- 2-atom W cluster on the bare GaAs(110) surface, minimum-energy geometry found, adsorbate–surface reaction allowed: rev-vdW-DF2 (remark: the same calculation in r2SCAN+rVV10 missed its lab check; may include a change of the surface itself; an atom lies within the surface; it reacts with the surface, and a lower structure may well be missing) binding energy per atom against isolated adatoms (positive if bound) 0.62 eV
- rearranged form of bare monoclinic HfO2(001), then modified (O replaced by 2 F: 11.4 per nm²), recoil ejection of HfF from the surface, kick along the outward normal to the group HfF as a whole with ligands that it shared with its neighbours, which has 3 Hf-O, 3 Hf-F and 1 F-Hf bonds to the surface and whose Hf lies 1.41 Å below the highest atom, 1.06 nm² cell at 0 K, one trajectory after a recoil of 22.13 eV: r2SCAN molecular dynamics (remark: may be off, as the trajectory didn't conserve energy well) gain in potential energy (at 313.66 fs) 15.35 eV, gain in potential energy (at 351 fs) 15.62 eV
- amorphous In-Zn oxide (In:Zn = 1:2), O atom (bonded to 4 Zn; 3.27 Å from the defect) at interstitial H (charge -1; as a hydroxyl; nearest metals Zn at 2.4 Å, Zn at 2.5 Å, Zn at 2.5 Å, Zn at 2.5 Å and In at 3.1 Å): DFT (r2SCAN) (remark: not checked against measurements; a learned potential made the glass; it may ionize in a larger cell; metals trap two of the electrons, and in HSE06 such forms are almost never as stable as charge +1; includes a lasting rearrangement of the glass; without the cell's charged background, about 0.2 eV higher per unit of positive charge; with the core hole its sign may differ) initial-state O 1s binding-energy shift (relative to its element's mean in the defect-free film) 0.33 eV, initial-state O 1s binding-energy shift (relative to the same atom without the defect) 0.26 eV
- NiSi₂ [#225], Geᵢ diffusion: DFT (r2SCAN) Bader charge of Ge (at the transition state) -0.37 e, magnetic moment of Ge (at the transition state) 0 μB, relaxation volume (at the transition state) 23.7 Å³, shortest Ge-Si distance (at the transition state) 2.24 Å, shortest Ge-Ni distance (at the transition state) 2.33 Å